Computed values

Task: estimate the r2SCAN result for the (110) surface of Mg3HgS4 [Pmn21] (ending in HgS over MgS).
Answer: surface energy per unit area 0.51 J/m^2

Q: What does r2SCAN+U give for monazite-type LaCrO4(011) (top layer O, then O and LaCr)?
A: The surface energy per unit area is 0.52 J/m^2.